DFT results

Q: What does r²SCAN give for MgVGe (space group P4/nmm)?
A: The formation energy is -0.30 eV/atom.

Task: estimate the r²SCAN result for Ti$_{4}$InGeC$_{2}$ (space group P-6m2).
Answer: formation energy -0.87 eV/atom

Task: estimate the SCAN result for Y$_{2}$AlInCl$_{8}$ (yttrium aluminum indium chloride) (space group P-1) (remark: doubtful: it includes the strain energy of another functional's geometry).
Answer: formation energy -1.94 eV/atom

Task: estimate the BLYP result for intermetallic BaPtZn$_{2}$Sn (space group I4mm).
Answer: formation energy -0.59 eV/atom

Task: estimate the MS0 result for intermetallic Ti$_{3}$NbRu (space group R3m).
Answer: formation energy -0.32 eV/atom

Q: What does SevenNet-0 (machine-learned potential) give for Ti$_{3}$S (titanium sulfide) (space group R-3c) (remark: doubtful: it relaxed to a cell whose proportions differ from the given one's by over 8%)?
A: The formation energy is -0.69 eV/atom.

Task: estimate the r²SCAN result for ScGe2NbO6 (space group Amm2).
Answer: formation energy -2.42 eV/atom

Q: What does GGA-PBEsol give for Sr$_{2}$CN$_{2}$I$_{2}$ (space group C2/m)?
A: The formation energy is -1.35 eV/atom.

Task: estimate the PET-MAD-S 1.6 (machine-learned potential) result for Li$_{4}$Mg$_{2}$Cd$_{2}$BiSb$_{3}$ (space group Fmm2).
Answer: formation energy -0.56 eV/atom

Task: estimate the GGA-PBEsol result for Pt$_{4}$Ge$_{4}$TeS$_{3}$ (space group R3).
Answer: formation energy -0.57 eV/atom

Task: estimate the r²SCAN result for CoNiGeSi (space group Pmc2$_{1}$).
Answer: formation energy -0.29 eV/atom

Task: estimate the MACE-MPA-0 (machine-learned potential) result for KCu$_{4}$P$_{3}$ (potassium copper phosphide) (space group R-3m).
Answer: formation energy -0.13 eV/atom

Task: estimate the PET-MAD-S 1.6 (machine-learned potential) result for Y2PdCuAl4 (space group Amm2).
Answer: formation energy -0.67 eV/atom

Task: estimate the MACE-MPA-0 (machine-learned potential) result for Ba$_{3}$BeN$_{2}$O (space group P4/mmm).
Answer: formation energy -1.24 eV/atom

Q: What does r²SCAN give for MgCdS$_{2}$ (magnesium cadmium sulfide) (space group R-3m)?
A: The formation energy is -0.96 eV/atom.

Task: estimate the r²SCAN result for GaNbO4 (space group I41md).
Answer: formation energy -2.52 eV/atom

Q: What does RPA@PBEsol give for CrZrCN (space group R3m) (remark: not the ground state; doubtful: it includes the strain energy of another functional's geometry)?
A: The formation energy is -0.76 eV/atom.

Task: estimate the GGA-PBEsol result for Lu2O2S (space group P63/mmc).
Answer: formation energy -3.22 eV/atom

Q: What does optB86b-vdW give for Li2ReCl6 (space group R-3) (remark: doubtful: it includes the strain energy of another functional's geometry)?
A: The formation energy is -1.34 eV/atom.

Task: estimate the r²SCAN result for Sc$_{2}$GeTe$_{4}$ (space group C2/m).
Answer: formation energy -1.01 eV/atom

Task: estimate the RPA@r2SCAN result for ScNaO$_{2}$ (scandium sodium oxide) (space group R-3m).
Answer: formation energy -2.87 eV/atom

Task: estimate the PET-OMat-S (machine-learned potential) result for Cu$_{3}$Te$_{2}$ (copper telluride) (space group R32).
Answer: formation energy -0.04 eV/atom

Task: estimate the GGA-PBEsol result for HfWN (hafnium tungsten nitride) (space group P31m).
Answer: formation energy -0.89 eV/atom

Q: What does r2SCAN+SOC give for intermetallic Zr$_{2}$Zn$_{3}$In (space group Pmm2)?
A: The formation energy is -0.36 eV/atom.